Calculated properties

compound & space group & system & functional & remark & ionization energy [eV] & observed \\
\hline
Bi1 La1 O3 & R$\bar{3}$ & (10$\bar{1}$1) slab, 10.2 Å thick & PBEsol & - & 5.51 & - \\
Li2 O1 & - & film, in (311) orientation,, about 14 Å thick, with copper in place of the outermost lithium & HSE06 & - & 4.06 & - \\
Cs2In2As2S & - & (110) film, about 12 Å thick (on the ordered crystal's own axes), with K for the outermost Cs & HSE12 & - & 4.26 & - \\
Al3 In2 N5 & C2 & (100) slab, 7.3 Å thick & HISS & - & 4.78 & - \\
NaLiO2 & P63/mmc & (11-20) surface, 8.2 Å film & r2SCAN & - & 3.88 & - \\
Al2 Mo1 O6 & P4$_2$/mnm & (100) slab, 4.5 Å thick & HSE06 & - & 8.58 & - \\
Bi1 Sb1 Se3 & Pmn2$_1$ & atomically thin sheet, 2-layer stack & LDA & - & 5.42 & - \\
Cd2 S3 Te1 Zn2 & R3m & (11$\bar{2}$0) slab, 10.1 Å thick & WC & - & 5.26 & - \\
Lu2 O7 Zr2 & C2/m & (110) slab, 10.9 Å thick & r2SCAN & - & 6.82 & - \\
Ga5 In1 S2 Te4 & Cm & atomically thin sheet, 3-layer stack & BEEF-vdW & doubtful & 5.48 & - \\
Ba2 P1 Sb1 Sn1 & P2$_1$/m & (100) slab, 7.4 Å thick & HSE06 & - & 3.10 & - \\
CuInS2 & Pna21 & (010) surface, 3.9 Å film & PBEsol & - & 5.19 & CuInS2 (I-42d): ionisation energy = 5.05 eV \\
Ba1 F1 La1 S2 & P4/nmm & (100) slab, 4.2 Å thick & PBEsol+D3(BJ) & - & 4.90 & - \\
Tl4InBr5 & I4/m & (110) surface, 7.3 Å film & r²SCAN+SOC & - & 5.23 & - \\
Cd2 F5 K1 & Immm & (100) slab, 7.0 Å thick & HSE06 & - & 8.28 & - \\
Ti2TeSe6 & - & Po substituting for Te in a sheet, 1 in 5 & r2SCAN & - & 5.64 & - \\